First-principles data

DFT-r2SCAN predicts that Sn4SSe2Te (#10) has a lowest zone-centre optic mode frequency (negative when imaginary) of -91.26 cm-1.

PET-OMAD-S (machine-learned potential) predicts that rock-salt InSe (Fm-3m) (+2.25% biaxial strain in the (001) plane) has a lowest zone-centre optic mode frequency (negative when imaginary) of 70.68 cm-1.

DFT-PBEsol predicts that Sr3Mg2Cu2As4 (P-3m1) has a lowest zone-centre optic mode frequency (negative when imaginary) of 57.59 cm-1.

PET-OMat-S (machine-learned potential) predicts that ZnIn4As4S (#160) (in the ZnIn4P4S lattice) has a lowest zone-centre optic mode frequency (negative when imaginary) of 24.23 cm-1.

r2SCAN+D3(BJ) gives Bi2ScAlO6 (#146) a lowest zone-centre optic mode frequency (negative when imaginary) of 77.20 cm-1, a mean high-frequency relative permittivity of 5.576, a zero-frequency electronic refractive index (directional average) of 2.361 and a signed birefringence (n_ε − n_ω) of -0.061.

PET-OMAD-S+D3(BJ) (machine-learned potential) predicts that Zr3SSe5 (#156) (under an applied pressure of 1 GPa) has a lowest zone-centre optic mode frequency (negative when imaginary) of 35.56 cm-1.

DFT-PBEsol predicts that Y2CN2O2 (#164) (applied [11-20]–[1-100] shear of +4.5%) has a lowest zone-centre optic mode frequency (negative when imaginary) of 119.3 cm-1, a mean high-frequency relative permittivity of 4.127 and a zero-frequency electronic refractive index (directional average) of 2.031.

DFT (LDA) predicts that Sn4PbSe5 (#87) (under an applied pressure of 4 GPa) has a lowest zone-centre optic mode frequency (negative when imaginary) of 47.99 cm-1.

DFT-PBEsol predicts that CuAg (#191) (in the CuIn lattice) has a lowest zone-centre optic mode frequency (negative when imaginary) of -41.03 cm-1.

PET-OMat-S (machine-learned potential) gives NiCu4 (#87) a lowest zone-centre optic mode frequency (negative when imaginary) of 162.3 cm-1.

DFT-r2SCAN gives CaTlSbBr2Cl4 (#5) a lowest zone-centre optic mode frequency (negative when imaginary) of 22.84 cm-1, a mean high-frequency relative permittivity of 3.522 and a zero-frequency electronic refractive index (directional average) of 1.877.

r2SCAN+D3(BJ) gives Bi2S2Se (R-3m) (-0.8% uniaxial strain along [1-100]) a lowest zone-centre optic mode frequency (negative when imaginary) of 42.34 cm-1.

DFT-HSE06 gives NiSn (#194) (+1.5% [0001] uniaxial strain) a lowest zone-centre optic mode frequency (negative when imaginary) of 134.3 cm-1.

DFT-r2SCAN gives PtSnSe (Pca21) a lowest zone-centre optic mode frequency (negative when imaginary) of 81.85 cm-1, a lattice thermal conductivity at 300 K, averaged over x, y and z of 9.603 W/m-K and an average lattice thermal conductivity of the isotopically pure crystal at 300 K of 9.781 W/m-K.

DFT-PBEsol gives GaAl2N3 (Immm) (-0.8% uniaxial strain along [010]) a lowest zone-centre optic mode frequency (negative when imaginary) of 188.2 cm-1, a lattice thermal conductivity at 300 K, averaged over x, y and z of 26.25 W/m-K and an average lattice thermal conductivity of the isotopically pure crystal at 300 K of 26.43 W/m-K.

MACE-MPA-0 (machine-learned potential) predicts that Na2AgPO4 (#121) has a lowest zone-centre optic mode frequency (negative when imaginary) of 47.73 cm-1.